Simulation summary

Q: What does LDA give for N substituting for O in La2Cd2PSbO2 [P4mm] (1 in 8) (remark: doubtful: it includes the strain energy of another functional's geometry)?
A: The ΔE_sub is 3.97 eV.

Task: estimate the PET-OMat-S (machine-learned potential) result for TiVWCo₉ [R3m].
Answer: volume 11.3 Å3/atom

Q: What does SevenNet-0 (machine-learned potential) give for Sr2CeO4 [Pbam]?
A: The E_form is -3.13 eV atom⁻¹.

Q: What does r2SCAN give for Nb₄MnRuIr₆ [C2/m]?
A: The volume is 15.1 Å3/atom.

Q: What does r2SCAN give for the (100) surface of RhCo2 [P4/nmm] (10.3 Å film)?
A: The electron work function is 4.44 eV.

Q: What does PBEsol give for the (110) surface of Cs2RbFeF6 [Fm-3m] (9.7 Å film)?
A: The conduction band minimum below the vacuum level is 3.99 eV.

Q: What does r²SCAN+SOC give for Rh substituting for Ti in MoSi2-type Ti2Pd [I4/mmm] (1 in 18) (remark: doubtful: it includes the strain energy of another functional's geometry)?
A: The ΔE_sub is -0.04 eV.

Q: What does r2SCAN give for a slab model of the (100) surface of RuRh₄Pt₄ (roughly 8 angstroms thick, using the ordered phase's crystallographic axes, outermost platinum atoms replaced by palladium)?
A: The density of states within about 0.2 eV of the Fermi energy is 1.395 states/eV per atom.

Task: estimate the PBEsol result for LaIrGe [P2₁3] (remark: without LO-TO splitting).
Answer: maximum zone-center phonon frequency (no LO-TO splitting) 270 cm^-1

Task: estimate the HSE06 result for B at the C position (BC) (next to 3 Mo and 3 Ta) in Ta₂Mo₅C₃N₄ [P-6m2] (11.1% B-doped).
Answer: density of states within about 0.4 eV of the Fermi energy 0.336 states/eV per atom

Task: estimate the HSE12s+SOC result for the (100) surface of AgSbS [Pnma] (18.5 Å film).
Answer: calculated minimum direct energy gap 1.238 eV

Q: What does sX-LDA give for the (0 1 0) surface of α-PbO2-type magnesium difluoride (8.3 Å thin film)?
A: The conduction band minimum below the vacuum level is 2.18 eV.

Q: What does PBEsol give for La₃Ni₂Au₂ [P-1]?
A: The density of states within about 0.4 eV of the Fermi energy is 0.749 states/eV per atom.

Task: estimate the HISS result for Pt₂NiCu₅ [Pbam].
Answer: density of states within about 0.4 eV of the Fermi energy 0.328 states/eV per atom

Task: estimate the PBEsol result for Na at the Mo position (NaMo) (site 2 of 2) in α-nickel(II) molybdate [C2/m] (1 in every 4 substituted).
Answer: ΔE_sub 7.31 eV

Q: What does PBEsol give for Pt2SnBi [P-6m2]?
A: The volume is 21.3 Å3/atom.